Computed values

Compound	Method	Remark	Result
Pd on BeTe (001)	r²SCAN with HSE06 band edges	this method failed a lab check: a barrier's change between two contacts on one III–V crystal; this method failed a lab check: a barrier's change between two nitrides or other such compounds on Si or Ge	Schottky barrier to the conduction band 1.95 eV; Schottky barrier to the valence band 0.459 eV
Er3Si5 on Si (111)	r²SCAN with HSE06 band edges	4f levels left out	Schottky barrier to the conduction band 0.164 eV; Schottky barrier to the valence band 0.955 eV
Tl on SiGe (001)	r²SCAN with HSE06 band edges	-	Schottky barrier to the conduction band 0.847 eV; Schottky barrier to the valence band 0.187 eV
Fm-3m Au(100) on Fm-3m LiF(100)	r²SCAN+rVV10 with HSE06 band edges	this method failed a lab check: a barrier's change between two metals on one substrate	Schottky barrier to the conduction band 6.65 eV; Schottky barrier to the valence band 5.20 eV
P-6m2 WC(10-10) on Fd-3m Ge(100)	r²SCAN+rVV10 with HSE06 band edges	this method failed a lab check: a barrier's change between two metals on one substrate	Schottky barrier to the conduction band 0.589 eV; Schottky barrier to the valence band 0.0820 eV
HfN (100)–ML ZrSe3 interface	r²SCAN+rVV10 with HSE06 band edges	the sheet didn't stay whole; this method failed a lab check: a barrier's change between two contacts, against spectra	Schottky barrier to the conduction band 0.261 eV; Schottky barrier to the valence band 0.963 eV
TiN (001)/BeO (11−20) (wurtzite structure) interface	r²SCAN+rVV10 with HSE06 band edges	-	Schottky barrier to the conduction band 3.76 eV
film of orthorhombic Pd3B (001) on cubic ZnS (110)	r²SCAN+rVV10 with HSE06 band edges	this method failed a lab check: a barrier's change between two metals on one substrate	Schottky barrier to the conduction band 1.57 eV; Schottky barrier to the valence band 1.84 eV
Cd on CdS(0001)	r²SCAN with HSE06 band edges	this method failed a lab check: a barrier's change between two contacts on one III–V crystal; this method failed a lab check: a barrier's change between two nitrides or other such compounds on Si or Ge	Schottky barrier to the conduction band 0.341 eV; Schottky barrier to the valence band 1.82 eV
film of bcc Cs (110) on trigonal MgBr2 (0001)	r²SCAN+rVV10 with HSE06 band edges	this method failed a lab check: a barrier's change between two metals on one substrate	Schottky barrier to the conduction band -0.261 eV; Schottky barrier to the valence band 5.72 eV
film of tetragonal NbPd3 (001) on tetragonal SnF4 (001)	r²SCAN+rVV10 with HSE06 band edges	this method failed a lab check: a barrier's change between two metals on one substrate	Schottky barrier to the conduction band 0.00461 eV; Schottky barrier to the valence band 5.54 eV
film of hexagonal MnSb (10-10) on cubic NaBr (100), fit 2	r²SCAN+rVV10 with HSE06 band edges	this method failed a lab check: a barrier's change between two metals on one substrate	Schottky barrier to the conduction band 2.94 eV; Schottky barrier to the valence band 2.40 eV
Ti on BP(110)	r²SCAN with HSE06 band edges	this method failed a lab check: a barrier's change between two contacts on one III–V crystal; this method failed a lab check: a barrier's change between two nitrides or other such compounds on Si or Ge	Schottky barrier to the conduction band 0.889 eV; Schottky barrier to the valence band 1.06 eV
film of hexagonal ScB2 (11-20) on 4H SiC (11-20)	r²SCAN+rVV10 with HSE06 band edges	this method failed a lab check: a barrier's change between two metals on one substrate	Schottky barrier to the conduction band 1.28 eV; Schottky barrier to the valence band 1.86 eV
TaGe2 on Ge (110)	r²SCAN with HSE06 band edges	-	Schottky barrier to the conduction band 0.549 eV; Schottky barrier to the valence band 0.104 eV
film of cubic ZrN (100) on rhombohedral BaGeF6 (10-10)	r²SCAN+rVV10 with HSE06 band edges	this method failed a lab check: a barrier's change between two metals on one substrate	Schottky barrier to the conduction band 1.57 eV; Schottky barrier to the valence band 6.98 eV